First-principles data

Calculations on an In atom (bonded to 5 O at 2.09 to 2.16 Å) in low-density a-InGaZnO4 (ρ = 5.53 g/cm³) (defect-free, melt-quenched sample 4) with r2SCAN (remark: such values missed their lab check, which had only other elements; a learned potential made the glass) yield a quadrupole coupling C_Q of ¹¹⁵In of 218 MHz and a field-gradient asymmetry η of 0.65.